Computed values

La2SnSb2Se3 (P4/nmm), (001) surface
functional: PBEsol
E_vac − EF: 4.51 eV

RuAuAl2 (P4/mmm), (110) surface
functional: r2SCAN
E_vac − EF: 4.79 eV

monoclinic cesium gallium thorium telluride (CsGa₃Th₃Te₃) (C2/m, No. 12), (001)-oriented surface
functional: r²SCAN+rVV10
E_vac − EF: 1.13 eV

orthorhombic Pd₂Pt₃Al₂ intermetallic (Ibam, No. 72), (011)-oriented surface
functional: r2SCAN
E_vac − EF: 4.90 eV

cubic nickel gallium antimonide (NiGaSb) (F4̄3m, No. 216), (110)-oriented surface, spin-unpolarized
functional: r2SCAN
E_vac − EF: 4.55 eV

AcCuSb2 (I4/mmm), (116) surface
functional: PBEsol
E_vac − EF: 3.73 eV

tetragonal ScNb₂Tc₂ intermetallic (I4/mmm, No. 139), (110)-oriented surface
functional: r2SCAN
E_vac − EF: 4.38 eV

hexagonal titanium chromium germanide (Ti₃Cr₂Ge₃) (P6₃/mcm, No. 193), (0001)-oriented surface
functional: r2SCAN
E_vac − EF: 3.98 eV

trigonal yttrium hafnium lead carbide (Y₂Hf₂Pb₂C₃) (P3̄m1, No. 164), (0001)-oriented surface
functional: r2SCAN
E_vac − EF: 4.58 eV

tetragonal Ta₄RePt₂ intermetallic (I4/mmm, No. 139), (001)-oriented surface
functional: r2SCAN
E_vac − EF: 5.13 eV

orthorhombic barium iridium telluride (BaIrTe₃) (Pnma, No. 62), (101)-oriented surface
functional: r2SCAN
E_vac − EF: 4.37 eV

hexagonal Hf₅BSb₃ (213̄0) surface (P6₃/mcm, No. 193)
functional: r2SCAN
E_vac − EF: 4.16 eV

tetragonal platinum germanide (Pt₄Ge) (I4/m, No. 87), (121)-oriented surface
functional: r2SCAN
E_vac − EF: 5.40 eV

tetragonal La₂PbSb₂Te₃ (001) surface (P4/nmm, No. 129)
functional: r²SCAN+rVV10
E_vac − EF: 4.22 eV

tetragonal scandium tantalum germanide (ScTaGe) (P4/nmm, No. 129), (001)-oriented surface
functional: r2SCAN
E_vac − EF: 2.60 eV

tetragonal calcium molybdenum oxide (Ca₉Mo₂O₉) (I4/mmm, No. 139), (001)-oriented surface
functional: r2SCAN
E_vac − EF: 3.18 eV

trigonal bismuth indium selenide (Bi₂In₂Se₅) (P3̄m1, No. 164), (0001)-oriented surface
functional: r²SCAN+rVV10
E_vac − EF: 4.79 eV

trigonal lithium uranium hafnium nitride (Li₆UHf₂N₆) (P3̄1m, No. 162), (0001)-oriented surface
functional: r2SCAN
E_vac − EF: 3.07 eV

antiperovskite Cu₃PtN (110) surface
functional: r2SCAN
E_vac − EF: 4.76 eV

hexagonal potassium tungsten nitride (KW₁₉N₃₀) (P6̄2m, No. 189), (0001)-oriented surface
functional: r2SCAN
E_vac − EF: 2.64 eV

orthorhombic LiCuAl intermetallic (Imma, No. 74), (121)-oriented surface
functional: r2SCAN
E_vac − EF: 4.04 eV

cubic tantalum iron germanide (TaFeGe) (F4̄3m, No. 216), (110)-oriented surface
functional: r2SCAN
E_vac − EF: 4.38 eV

monoclinic Pd₅AgAu₃In intermetallic (C2/m, No. 12), (221)-oriented surface
functional: r2SCAN
E_vac − EF: 4.97 eV

hexagonal ordered TiTa₀.₅Nb₀.₅C₂ (101̄0) surface (P6₃mc, No. 186)
functional: r2SCAN
E_vac − EF: 4.04 eV